First-principles data

1. Ca/Si co-substituted wurtzite AlN with cation-site fractions of 16.7% Ca and 16.7% Si, film orientation (0001), 0% biaxial strain, Al32Ca8Si8N48 simulation cell, one quasi-random structure: DFT-PBEsol (remark: not checked against measurements) static permittivity perpendicular to c (at fixed strain) 9.70, static permittivity along c (at fixed strain) 11.50
2. Zn/Sn co-substituted wurtzite GaN with cation-site fractions of 12.5% Zn and 12.5% Sn, unstressed, disorder represented by a single Ga36Zn6Sn6N48 quasirandom cell: r2SCAN+rVV10 (remark: not checked against measurements) static permittivity perpendicular to c (at fixed strain) 10.63, static permittivity along c (at fixed strain) 11.96
3. GaN (wurtzite), Sc content 33.3% of cation sites, film orientation (0001), -1% biaxial strain, Ga32Sc16N48 simulation cell, one quasi-random structure: r2SCAN+rVV10 (remark: not checked against measurements) static permittivity perpendicular to c (at fixed strain) 10.46, static permittivity along c (at fixed strain) 12.55
4. In-doped wurtzite AlN (25% of cations replaced), dopants in full columns along [0001], no applied stress or strain, modeled with an Al36In12N48 cell: DFT-HSE06 static permittivity perpendicular to c (at fixed strain) 8.61, static permittivity along c (at fixed strain) 9.99
5. w-Al0.75Sc0.25N with 6.25% Zr and 2.08% compensating vacancies on the cation sublattice, film orientation (0001), -2% biaxial strain, Al32Sc12Zr3N48 simulation cell, one quasi-random structure: DFT-PBEsol (remark: not checked against measurements) static permittivity perpendicular to c (at fixed strain) 10.05, static permittivity along c (at fixed strain) 14.80
6. wurtzite Al0.75Sc0.25N with Mg on 6.25% of the cation sites and compensating vacancies on 2.08% of the N sites, stress-free, one quasi-random Al33Sc12Mg3N47 cell: DFT-HSE06 static permittivity perpendicular to c (at fixed strain) 8.98, static permittivity along c (at fixed strain) 12.60
7. Li/Zr co-substituted wurtzite GaN with cation-site fractions of 4.17% Li and 8.33% Zr, unstressed, disorder represented by a single Ga42Zr4Li2N48 quasirandom cell: DFT (LDA) (remark: not checked against measurements) static permittivity perpendicular to c (at fixed strain) 10.50, static permittivity along c (at fixed strain) 12.17
8. C/O co-substituted wurtzite-type AlN with anion fractions x_C = 4.17% and x_O = 4.17%, no applied stress or strain, modeled with an Al48C2N44O2 cell: DFT-r2SCAN static permittivity perpendicular to c (at fixed strain) 7.98, static permittivity along c (at fixed strain) 9.62
9. AlN (wurtzite), Y content 25% of cation sites, unstressed, disorder represented by a single Al36Y12N48 quasirandom cell: DFT-r2SCAN static permittivity perpendicular to c (at fixed strain) 9.86, static permittivity along c (at fixed strain) 12.56
10. wurtzite Al0.75Sc0.25N with Zn on 4.17% of the cation sites and O on 4.17% of the anion sites, stress-free, one quasi-random Al34Sc12Zn2N46O2 cell: DFT (LDA) static permittivity perpendicular to c (at fixed strain) 9.52, static permittivity along c (at fixed strain) 12.67
11. wurtzite Al0.75Sc0.25N with B on 8.33% of the cation sites, (0001) film at 0% biaxial strain, one quasi-random Al32Sc12B4N48 cell: DFT-r2SCAN (remark: not checked against measurements) static permittivity perpendicular to c (at fixed strain) 9.72, static permittivity along c (at fixed strain) 12.16
12. AlN (wurtzite), In content 16.7% of cation sites, film orientation (0001), 0% biaxial strain, Al40In8N48 simulation cell, one quasi-random structure: r2SCAN+rVV10 (remark: not checked against measurements) static permittivity perpendicular to c (at fixed strain) 8.40, static permittivity along c (at fixed strain) 9.78
13. AlN (wurtzite), B content 4.17% of cation sites, unstressed, disorder represented by a single Al46B2N48 quasirandom cell: DFT-HSE06 static permittivity perpendicular to c (at fixed strain) 7.92, static permittivity along c (at fixed strain) 9.29
14. GaN (wurtzite), Sc content 8.33% of cation sites, film orientation (0001), -3% biaxial strain, Ga44Sc4N48 simulation cell, one quasi-random structure: r2SCAN+rVV10 (remark: not checked against measurements) static permittivity perpendicular to c (at fixed strain) 9.23, static permittivity along c (at fixed strain) 10.54
15. wurtzite Al0.83Sc0.17N with In on 2.08% of the cation sites, stress-free, one quasi-random Al39Sc8InN48 cell: DFT-r2SCAN static permittivity perpendicular to c (at fixed strain) 8.73, static permittivity along c (at fixed strain) 10.88
16. wurtzite GaN with Zn on 6.25% of the cation sites and W on 2.08% of the cation sites, stress-free, one quasi-random Ga44Zn3WN48 cell: r2SCAN+rVV10 (remark: not checked against measurements) static permittivity perpendicular to c (at fixed strain) 10.09, static permittivity along c (at fixed strain) 11.51